{"compound": "C12H13NO3RuSi", "space_group": "#2", "method": "r²SCAN+rVV10", "number of 3p electrons per silicon atom in filled states": 1.6, "centre of gravity of the occupied Si 3p states with respect to the top of the valence band [eV]": -3.49, "number of 2p electrons per carbon atom in filled states": 2.9, "centre of gravity of the occupied C 2p states with respect to the top of the valence band [eV]": -4.99, "number of 2p electrons per oxygen atom in filled states": 4.4, "centre of gravity of the occupied O 2p states with respect to the top of the valence band [eV]": -6.52}
{"compound": "La3Ni4Zn2", "space_group": "#12", "method": "DFT-r2SCAN", "number of 5d electrons per lanthanum atom in filled states": 2.5, "normalized first moment of the occupied La 5d projected density of states about EF [eV]": -2.14, "number of 4f electrons per lanthanum atom in filled states": 0.2, "normalized first moment of the occupied La 4f projected density of states about EF [eV]": -1.63, "number of 3d electrons per nickel atom in filled states": 8.9, "normalized first moment of the occupied Ni 3d projected density of states about EF [eV]": -1.84}
{"compound": "SrS3O10", "space_group": "#14", "method": "DFT-r2SCAN", "number of 3p electrons per sulfur atom in filled states": 1.4, "centre of gravity of the occupied S 3p states with respect to the top of the valence band [eV]": -6.45, "number of 2p electrons per oxygen atom in filled states": 4.8, "centre of gravity of the occupied O 2p states with respect to the top of the valence band [eV]": -2.98}
{"compound": "Ti4RuAg", "space_group": "#123", "method": "DFT-r2SCAN", "number of 3d electrons per titanium atom in filled states": 2.9, "normalized first moment of the occupied Ti 3d projected density of states about EF [eV]": -1.35, "number of 4d electrons per ruthenium atom in filled states": 7.4, "normalized first moment of the occupied Ru 4d projected density of states about EF [eV]": -2.79, "number of 4d electrons per silver atom in filled states": 9.7, "normalized first moment of the occupied Ag 4d projected density of states about EF [eV]": -5.33}
{"compound": "LaY2Ni", "space_group": "#123", "method": "DFT-r2SCAN", "number of 5d electrons per lanthanum atom in filled states": 2.5, "normalized first moment of the occupied La 5d projected density of states about EF [eV]": -0.88, "number of 4f electrons per lanthanum atom in filled states": 0.1, "normalized first moment of the occupied La 4f projected density of states about EF [eV]": -0.50, "number of 4d electrons per yttrium atom in filled states": 2.1, "normalized first moment of the occupied Y 4d projected density of states about EF [eV]": -1.63}
{"compound": "PuIr4B4", "space_group": "#86", "method": "DFT-r2SCAN", "number of 6d electrons per plutonium atom in filled states": 2.2, "normalized first moment of the occupied Pu 6d projected density of states about EF [eV]": -4.21, "number of 5f electrons per plutonium atom in filled states": 5.4, "normalized first moment of the occupied Pu 5f projected density of states about EF [eV]": -1.04, "number of 5d electrons per iridium atom in filled states": 7.8, "normalized first moment of the occupied Ir 5d projected density of states about EF [eV]": -4.13}
{"compound": "CsAcZnSe3", "space_group": "#63", "method": "r²SCAN+rVV10", "number of 5p electrons per cesium atom in filled states": 6.0, "centre of gravity of the occupied Cs 5p states with respect to the top of the valence band [eV]": -7.54, "number of 3d electrons per zinc atom in filled states": 10, "centre of gravity of the occupied Zn 3d states with respect to the top of the valence band [eV]": -6.06, "number of 6d electrons per actinium atom in filled states": 1.9, "number of 5f electrons per actinium atom in filled states": 0.5}
{"compound": "La3RhGe", "space_group": "Pnma", "method": "DFT-r2SCAN", "number of 4s electrons per germanium atom in filled states": 1.4, "normalized first moment of the occupied Ge 4s projected density of states about EF [eV]": -7.72, "number of 4p electrons per germanium atom in filled states": 3.0, "normalized first moment of the occupied Ge 4p projected density of states about EF [eV]": -1.49}